compound	symmetry	system	functional	remark	result
ordered Ta0.25Nb0.75P	Pmm2, No. 25	-	DFT (PBE)	-	calculated electronic gap between occupied and empty levels 0.000 eV
ordered W0.5Mo0.5Se0.5Te1.5	P3m1, No. 156	neutral Se_{W}, 24-atom cell	PBE0	doubtful: the run may have ended in a false, metastable or unconverged electronic or spin state	calculated electronic gap between occupied and empty levels 0.000 eV; net μ_spin per cell 0.500 μB; largest local spin magnetic moment μ_spin 0.061 μB
ordered KTa0.5Nb0.5O3	P4/mmm, No. 123	Cl_{O} (next to 2 Ta), 8.33% Cl	LAK	-	calculated electronic gap between occupied and empty levels 0.000 eV
magnesium germanium nitride (MgGeN2)	R-3m, No. 166	C_{N}, 1 in 14	PBE+D3(BJ)	doubtful	calculated electronic gap between occupied and empty levels 0.092 eV
Zn6S4SeTe	P3m1, No. 156	-	r²SCAN+D3(BJ)	-	calculated electronic gap between occupied and empty levels 0.735 eV
B3 aluminum arsenide	-	neutral As_{Al}, 32-atom cell	PBE+D3(BJ)	-	calculated electronic gap between occupied and empty levels 0.429 eV
RbThCuS3	Cmcm, No. 63	neutral H_{i}, 36-atom cell	HSE03	-	calculated electronic gap between occupied and empty levels 1.370 eV; net μ_spin per cell 1 μB; largest local spin magnetic moment μ_spin 0.430 μB
SnGeSb2Te5	Cm, No. 8	Cl_{Te} (site 2 of 5), 1 in 20	DFT (PBE)	-	calculated electronic gap between occupied and empty levels 0.000 eV
ordered Cd0.75Hg0.25Te	P3m1, No. 156	Bi_{Hg} (site 1 of 2), 25% Bi	DFT (PBE)	-	calculated electronic gap between occupied and empty levels 0.000 eV
ordered Ge0.125Si0.875	I-42m, No. 121	neutral v_{Si} (site 1 of 3), 32-atom cell	DFT (PBEsol)	-	calculated electronic gap between occupied and empty levels 0.000 eV
Ga4C3	R-3m, No. 166	neutral C_{i}, 28-atom cell	DFT (PBEsol)	-	calculated electronic gap between occupied and empty levels 0.000 eV
antifluorite magnesium germanide	Fm-3m, No. 225	neutral B_{i}, 24-atom cell	B3LYP	-	calculated electronic gap between occupied and empty levels 0.000 eV